DFT results

Formula & Space group & System & Method & Remark & Result \\
\hline
Si(100)-(2×1), with one OH and one H on each dimer, and every OH on the same side of the row & - & reaction Mo(CO)6 → Mo(CO)5* + CO, 1.18 nm² cell & r²SCAN+rVV10 & - & Mo–O bond length of the newly formed bond in the product 2.29 Å \\
zinc-blende SiGe & F-43m & interstitial H next to interstitial O, an ordered alloy, charge 0, spin 1/2, about Cs symmetry, nucleus: Si with 4 Ge at 2.40 Å, 5.98 Å from the atom with the most spin & PBEsol on HSE06 geometries & this charge is never the stable one; the isotropic part lacks core polarization & ²⁹Si isotropic hf coupling (A$_{xx}$ + A$_{yy}$ + A$_{zz}$)/3 -23.2 MHz; anisotropic HF interaction constant b for ²⁹Si (defined by A∥ = a + 2b) -2.14 MHz \\
amorphous In-Ga-Zn oxide (In:Ga:Zn = 2:1:2) & - & O atom (bonded to 2 Ga and 1 Zn; 3.21 Å from the defect) at an O vacancy (charge 0; the missing O was bonded to 1 In, 1 Ga and 2 Zn; nearest metals Zn at 1.6 Å, Ga at 1.8 Å, Zn at 1.8 Å, In at 2.9 Å and Zn at 3.4 Å) & LAK on r²SCAN geometries & such values missed their lab check; a learned potential made the glass & ¹⁷O quadrupole coupling constant (C_Q) 5.31 MHz \\
reaction Al(Me-amd)(CH3)2* → Al(CH3)2* + Me-amd* on Rh(111) & - & Me-amd: N,N'-dimethylacetamidinate & r²SCAN+rVV10//rev-vdW-DF2 & this method puts whole depositions too far uphill; the slab's lower magnetic state isn't used & ΔE$_{rxn}$ (species adsorbed separately) 0.15 eV \\
Ir(111) with an adatom & - & added Ir atom (originally bonded to 3 Ir), 1.59 nm² cell & r²SCAN+rVV10 & - & Bader partial charge on the iridium atom -0.07 e; d$_{min}$(Ir–surface) 2.47 Å \\
Ti(CH$_3$)Cl$_3$(a) → Ti(CH$_3$)Cl$_2$(a) + Cl(a) on the Si-terminated (111) face of TiSi$_2$, Strukturbericht C54 & - & - & optB88-vdW//rev-vdW-DF2 & the same calculation in rev-vdW-DF2 missed its lab check & E$_{TS}$ − E$_{IS}$, with the adsorbed reactant as initial state 0.80 eV; apparent activation barrier, referenced to the gas-phase reactant -0.34 eV \\
hexagonal CdSe & - & hydrogen interstitial & DD-RSH-CAM & - & r$_{min}$(H–Se), charge state q = +1 1.46 Å; r$_{min}$(H–Cd), charge state q = -1 2.00 Å \\
Fe(PH$_3$)(CO)$_4$(s) & - & molecular crystal, space group Cc, 2 formula units per primitive cell & rev-vdW-DF2 & this method missed its lab check on differences between like compounds; probably too high, as the crystal has no thermal expansion or disorder & Δ$_{sub}$S at 298 K and 1 bar 201 J/(mol K) \\
wurtzite-structure AlN with 27.1% of its cation sites occupied by Sc & - & (0001)-oriented film at +1% biaxial strain, single Al$_{35}$Sc$_{13}$N$_{48}$ special quasirandom structure, monodomain & r²SCAN+rVV10 & not checked against measurements & effective thin-film piezoelectric coefficient d$_{33}$,f (substrate-clamped, along the surface normal) 11.95 pm/V \\
low-density amorphous InGaZnO$_4$ (5.24 g/cm³) & - & O atom (bonded to 1 In, 1 Ga and 1 Zn; 3.40 Å from the defect) at an O vacancy (charge 0; the missing O was bonded to 2 Ga and 1 Zn; nearest metals Ga at 1.5 Å, Ga at 1.6 Å, Zn at 1.9 Å, Zn at 3.1 Å and Ga at 3.7 Å) & r²SCAN & such values missed their lab check; a learned potential made the glass & ¹⁷O quadrupole coupling constant (C_Q) 5.28 MHz; asymmetry η$_Q$ of the quadrupole coupling tensor 0.20 \\
β-Si$_3$N$_4$(10$\bar{1}$0) with respective NH$_2$ and NH surface densities of 4.5 and 4.5 nm⁻² & - & reaction NH2* + aniline → NHPh* + NH3 (surface group's replacement), 1.32 nm² supercell & r²SCAN+rVV10 & - & new Si-N bond length in the product 1.75 Å \\
monoclinic Ga$_2$O$_3$ & - & cobalt atom occupying a gallium lattice site, octahedral Ga site, neutral charge state, defect concentration 1 × 10²⁰ cm⁻³ & r²SCAN + T-matrix and Boltzmann transport & this method missed its lab check & average rate of phonon scattering by defects at 1.5 THz from bond-stiffness changes alone 0.29 ns⁻¹; average rate of phonon scattering by defects at 2 THz from bond-stiffness changes alone 1.0 ns⁻¹; average rate of phonon scattering by defects at 3 THz from bond-stiffness changes alone 4.1 ns⁻¹; average rate of phonon scattering by defects at 4 THz from bond-stiffness changes alone 20 ns⁻¹; average rate of phonon scattering by defects at 6 THz from bond-stiffness changes alone 43 ns⁻¹ \\
the aqueous half-reaction [MoF(OH)3(H2O)2] + e⁻ ⇌ [MoF(OH)3(H2O)2]⁻ & - & - & r²SCAN-D4/SMD//B3LYP-D4 with no outer waters and a literature proton hydration energy & the same calculation in ωB97M-V/SMD missed its lab check; the method's mean absolute error on like measurements is 0.26 V & standard redox potential (vs. SHE) -1.33 V \\
F-bearing a-SiO$_2$ + 0.7 HF(ads)/nm² in a rearranged geometry & - & 1.45 nm² surface cell & r²SCAN+rVV10 & a rebuilt layer, which a real surface needn't reach; one patch of a glass that a learned potential made & Q$_{Bader}$ (mean) of added F bound to 1 Si -0.86 e; d_F-Si (avg.), added F bound to 1 Si 1.566 Å \\
zincblende InP & - & sodium atom occupying an indium lattice site, lowest formation energy configuration for each q & r²SCAN & - & lowest eigenvalue of the elastic dipole tensor in charge state -1, with the Fermi level at the VBM (positive for lattice expansion) 0.5 eV; elastic dipole tensor, middle principal component, q = -1, E$_F$ at VBM, positive if the defect expands the lattice 4.1 eV; maximum principal elastic dipole, charge -1, E$_F$ − E$_{VBM}$ = 0 (positive for expansion) 4.1 eV \\
gas-phase reaction Si(CH3)3(NHSi(CH3)3) + C6H5OH → Si(CH3)3(OC6H5) + Si(CH3)3(NH2) & - & second reactant: a molecular model of a phenolic hydroxyl; surface modeled: an oxidised carbon mask, or a resist & transition-state theory with Eckart tunneling on r²SCAN-D4//ωB97X-D3(BJ) & not checked against measurements; part of the path wasn't followed, so the barrier may be higher & log10 k at 100 °C (high-pressure limit, k in cm³ molecule⁻¹ s⁻¹) -27.0; log10 k at 200 °C (high-pressure limit, k in cm³ molecule⁻¹ s⁻¹) -24.9; log10 k at 300 °C (high-pressure limit, k in cm³ molecule⁻¹ s⁻¹) -23.4; log10 k at 400 °C (high-pressure limit, k in cm³ molecule⁻¹ s⁻¹) -22.4 \\